Relaxed structures from a DFT study of Li on Ga's site next to Si on Ga's site in GaN (P63mc)

They can include metastable forms, forms that only their symmetry keeps from distorting, and reference structures, such as a clean host or a free molecule. Many lattices were held, and may come from another functional. Learned potentials proposed many of the starting structures, and made any amorphous part.

A supercell with the defect (76 Ga, 1 Li, 78 N and 1 Si atoms, charge +1, net moment 2 μB), relaxed in HSE06:
156
Lattice="11.1438 -2.7574 5.1846 -1.592 -8.2721 10.3692 6.3679 -5.5148 -10.3692" pbc="T T T"
N 7.962 -6.449 -8.414
Ga 6.358 -7.364 -7.776
N 6.365 -7.352 -5.825
N 9.553 -7.356 -5.813
N 12.747 -7.352 -5.823
N 4.78 -4.595 -5.823
Ga 6.368 -9.194 -5.202
Ga 9.55 -9.197 -5.171
Ga 4.772 -6.435 -5.183
Ga 7.957 -6.447 -5.173
Ga 11.149 -6.441 -5.18
N 6.366 -9.187 -3.253
N 9.539 -9.197 -3.214
N 12.731 -9.193 -3.227
N 15.921 -9.187 -3.232
N 4.781 -6.439 -3.22
N 7.949 -6.442 -3.214
N 11.143 -6.435 -3.231
N 3.187 -3.682 -3.232
N 6.37 -3.674 -3.238
Ga 4.797 -10.093 -2.604
Ga 7.937 -10.09 -2.558
Ga 11.137 -10.117 -2.59
Ga 14.324 -10.112 -2.593
Ga 6.362 -7.371 -2.595
Ga 9.555 -7.355 -2.589
Ga 12.733 -7.355 -2.591
Ga 15.907 -7.355 -2.588
Ga 4.781 -4.596 -2.597
Ga 7.958 -4.596 -2.597
N 6.201 -12.973 -0.707
N 11.107 -10.112 -0.635
N 14.321 -10.108 -0.635
N 4.91 -10.015 -0.588
N 7.81 -9.944 -0.6
N 6.344 -7.476 -0.585
N 12.735 -7.355 -0.639
N 3.178 -7.345 -0.643
N 9.557 -7.345 -0.639
N 4.79 -4.619 -0.641
N 7.952 -4.623 -0.641
N 11.144 -4.594 -0.646
N 3.198 -1.857 -0.642
Li 8.036 -11.84 -0.143
Ga 11.117 -11.966 -0.01
Ga 4.772 -11.893 0.026
Ga 14.329 -11.949 0
Ga 3.196 -9.16 0.007
Si 6.385 -9.169 -0.016
Ga 9.516 -9.184 -0.009
Ga 12.715 -9.197 -0.006
Ga 7.968 -6.453 0.001
Ga 4.759 -6.442 0.009
Ga 11.149 -6.431 -0.005
Ga 14.327 -6.437 -0.001
Ga 3.196 -3.692 -0.002
Ga 6.372 -3.684 0.002
Ga 9.549 -3.685 -0.005
Ga 1.613 -0.984 0.015
N 6.362 -9.175 1.786
N 9.554 -9.183 1.945
N 12.731 -9.193 1.95
N 7.961 -6.435 1.949
N 9.557 -14.721 1.958
N 11.157 -11.95 1.956
N 4.775 -11.938 1.957
N 14.343 -11.949 1.967
N 3.188 -9.185 1.951
N 1.588 -6.434 1.952
N 4.767 -6.432 1.954
N 11.148 -6.431 1.95
N 3.185 -3.68 1.953
N 6.37 -3.684 1.956
N 9.556 -3.673 1.953
N 7.959 -11.953 2.167
Ga 6.319 -12.909 2.607
Ga 9.61 -12.904 2.598
Ga 12.749 -12.869 2.587
Ga 4.773 -10.098 2.576
Ga 7.96 -10.051 2.56
Ga 11.144 -10.114 2.586
Ga 14.322 -10.104 2.586
Ga 12.738 -7.354 2.588
Ga 3.174 -7.345 2.602
Ga 6.363 -7.331 2.569
Ga 9.561 -7.343 2.589
Ga 1.593 -4.597 2.592
Ga 4.776 -4.591 2.599
Ga 7.964 -4.591 2.591
Ga 11.149 -4.595 2.584
Ga 3.194 -1.848 2.603
Ga 6.376 -1.848 2.59
N 14.354 -15.595 4.546
N 12.772 -12.862 4.548
N 1.598 -10.113 4.541
N 4.789 -10.1 4.52
N 7.947 -10.102 4.514
N 11.142 -10.111 4.541
N 6.37 -7.359 4.517
N 9.552 -7.352 4.54
N 12.739 -7.354 4.544
N 3.181 -7.349 4.55
N 1.595 -4.596 4.546
N 7.97 -4.586 4.545
N 11.143 -4.599 4.543
N 6.366 -12.875 4.552
N 9.568 -12.87 4.553
N 4.778 -4.594 4.551
Ga 12.736 -14.698 5.188
Ga 4.773 -11.94 5.182
Ga 7.965 -11.947 5.173
Ga 11.161 -11.944 5.186
Ga 3.186 -9.188 5.183
Ga 6.365 -9.183 5.19
Ga 9.552 -9.191 5.176
Ga 12.727 -9.187 5.184
Ga 1.596 -6.426 5.198
Ga 4.777 -6.435 5.185
Ga 7.961 -6.43 5.177
Ga 11.145 -6.443 5.184
Ga 6.371 -3.677 5.189
Ga 9.561 -3.666 5.185
N 12.735 -14.705 7.137
N 7.958 -11.949 7.126
N 11.148 -11.947 7.138
N 3.186 -9.194 7.129
N 6.368 -9.19 7.135
N 9.547 -9.196 7.13
N 4.777 -6.436 7.133
N 7.957 -6.433 7.129
N 11.142 -6.439 7.136
N 1.595 -6.418 7.167
Ga 0.008 -7.356 7.715
Ga 9.551 -12.867 7.77
Ga 12.736 -12.868 7.777
Ga 1.601 -10.114 7.77
Ga 4.775 -10.108 7.782
Ga 7.957 -10.112 7.776
Ga 11.141 -10.108 7.779
Ga 3.192 -7.36 7.817
Ga 9.545 -7.356 7.768
Ga 6.366 -7.35 7.783
N 4.784 -10.13 9.732
N 7.958 -10.118 9.73
N 11.146 -10.106 9.739
N 3.21 -7.383 9.733
N 9.55 -7.353 9.723
N 6.377 -7.35 9.736
Ga 11.147 -11.953 10.355
Ga 3.192 -9.175 10.361
Ga 6.364 -9.191 10.364
Ga 9.546 -9.188 10.36
N 11.15 -11.956 12.31
N 6.371 -9.192 12.324
N 9.552 -9.174 12.328
Ga 7.964 -10.105 12.952
